compound, space group, case, functional, remark, result
isolated F⁰–Si⁰ atom pair, -, "pair energy minus the sum of the isolated-atom energies, lowest state found", scalar-relativistic PBE0, not checked against measurements, E_int at R = 0.1 Å 9480.3 eV; E_int at R = 0.125 Å 6658.8 eV; E_int at R = 0.15 Å 4925.7 eV; E_int at R = 0.2 Å 2962.2 eV; E_int at R = 0.25 Å 1894.4 eV; E_int at R = 0.3 Å 1255.1 eV
decomposition of surface-bound HCN to surface-bound CN and hydrogen adatom on Ru(10-11), -, -, rev-vdW-DF2, not checked against measurements, "reaction energy E_rxn, non-interacting separate adsorbates -0.34 eV"
third transition state in the aqueous cleavage of the Si-O bond of Si(OH)3-OB(OH)3⁻ (a cluster model of borosilicate glass) by H3PO4, -, "3 further explicit waters, etchant at 1 mol/L, associative path; at this point: Si-O breaks and H transfer", ωB97M-V/SMD//B3LYP-D4, -, Wiberg bond order (WBO) of the silicon–oxygen bond to the leaving group 0.29; intrinsic atomic orbital (IAO) charge on the Si center 1.89 e; IAO partial charge of the leaving oxygen atom -0.76 e
"initially bare TiN(100), after replacing 11.2 N per nm² by 2 O each", -, "removal of one surface atom as TiO2(g), in-plane supercell area: 0.71 nm2", rev-vdW-DF2//r2SCAN+rVV10, "not checked against measurements; a rebuilt layer, which a real surface needn't reach; an upper bound", "E_removal (easiest site found, any ligands from the surface) 7.88 eV"
an N dangling bond (backed by two Si) near the interface of Si3N4 on Si(001), -, 4.2 Å into the amorphous Si3N4 from interface 2, HISS, one site in one model; one charge is only metastable; the glass itself may hold the carrier; the same calculation in HSE06 missed its lab check, thermodynamic transition level ε(0/-1) relative to the Si valence band maximum -0.24 eV
bare Ge(001)-2×1 surface, -, "reaction BH3(g) → BH2* + H* (dissociative adsorption) at neighbouring atoms of two dimers in one row (bare Ge and bare Ge), 2.56 nm² simulation cell", transition-state theory on rev-vdW-DF2//r2SCAN+rVV10, r2SCAN+rVV10 missed its lab check on barriers, log10 of the rate coefficient in s⁻¹ for crossing the barrier out of the adsorbed state at 300 °C 7.9; log10 of the rate coefficient in s⁻¹ for crossing the barrier out of the adsorbed state at 400 °C 8.7; log10 of the rate coefficient in s⁻¹ for crossing the barrier out of the adsorbed state at 500 °C 9.2
the gas-phase ligand exchange CuCl + Al(N(CH3)2)3 → Cu(N(CH3)2) + Al(N(CH3)2)2Cl, -, -, collision-limit rate theory on ωB97M-V//ωB97X-D3(BJ), "not checked against measurements; no saddle was found, and the real rate may be far lower; the pair may be trapped as a complex", common logarithm of an upper bound on the second-order rate coefficient in cm³ molecule⁻¹ s⁻¹ at 100 °C in the infinite-pressure limit -17.7; common logarithm of an upper bound on the second-order rate coefficient in cm³ molecule⁻¹ s⁻¹ at 200 °C in the infinite-pressure limit -15.5; common logarithm of an upper bound on the second-order rate coefficient in cm³ molecule⁻¹ s⁻¹ at 300 °C in the infinite-pressure limit -14.1; common logarithm of an upper bound on the second-order rate coefficient in cm³ molecule⁻¹ s⁻¹ at 400 °C in the infinite-pressure limit -13.0
HfO2 in the tetragonal P42/nmc structure with V replacing 3.12% of the cations and N replacing 1.56% of the anions, -, "cell and ions relaxed to zero stress, single Hf31VO63N SQS cell", HSE, "not checked against measurements; the tetragonal cell is distorted, and is tetragonal only on average", mean electronic dielectric constant 4.48
gaseous TaMe5, -, name: pentamethyltantalum, ωB97X-D3(BJ), -, Hirshfeld charge q(Ta) 0.73 e; least positive Hirshfeld (stockholder) charge on one coordinated methyl group -0.15 e; most positive Hirshfeld ligand charge q(CH3) -0.12 e
electron-attachment-induced fragmentation of vapor-phase IrOF3 into IrF3⁻ and neutral O, -, -, CCSD(T)//ωB97X-D3(BJ), not checked against measurements; a large triples correction; a ground state's spin is unsure, thermodynamic energy threshold E_thr at 0 K 1.11 eV
gas-phase dissociative ionization e⁻ + HfCpCl2 → HfCl2⁺ + Cp + 2 e⁻, -, -, ωB97M-V//ωB97X-D3(BJ), not checked against measurements, thermodynamic energy threshold E_thr at 0 K 12.21 eV
SiH3 on Mo(110), -, -, rev-vdW-DF2, -, nearest surface Mo distance from adsorbate Si 2.53 Å; nearest surface Mo distance from adsorbate H 1.86 Å; maximum Si–H bond distance in the adsorbate 1.71 Å
HfO2, "Pca2_1, #29", "B in an interstitial position, μ_i = μ_i(pure element) for every species", rev-vdW-DF2 with HSE06 band edges, a lower state may be missing; not checked against measurements, formation energy ΔE_f with the Fermi level at the center of the bandgap 1.46 eV; thermodynamically stable charge state at E_F = E_VBM + E_g/2 3 e
N on O's site in amorphous In-Zn oxide (In:Zn = 1:2), -, "at an O site originally bonded to Zn at 1.86 Å, Zn at 1.90 Å, Zn at 1.90 Å", r²SCAN, "a learned potential made the glass; not checked against measurements, and a related check on crystals missed; one site in one model", "energy change on filling the oxygen vacancy from ½N2 (charge 0 before and -1 after, Fermi level at the conduction band edge, negative if favourable) 1.35 eV; energy change on filling the oxygen vacancy from ½N2 (charge +2 before and -1 after, Fermi level at the conduction band edge, negative if favourable) 1.34 eV"
the gas-phase dissociative electron attachment e⁻ + GeMe2Cl → GeMeCl + CH3⁻, -, -, r2SCAN-D4//ωB97X-D3(BJ), not checked against measurements, thermodynamic energy threshold E_thr at 0 K 1.83 eV
a free-standing (100) film of 2 cation layers cut from antipolar orthorhombic (Pbca) ZrO2, -, "indexed on a 10.1 × 5.3 × 5.1 Å cell, bare", r2SCAN on r2SCAN+rVV10 geometries, not checked against measurements, surface energy (mean of both faces) 1.73 J/m²; relative energy ΔE referenced to monoclinic P21/c bulk 1481.2 meV per cation; energy of the parent bulk crystal relative to the bulk monoclinic (P21/c) phase 39.8 meV per cation; magnitude of the vacuum-level step across the film 0.00 eV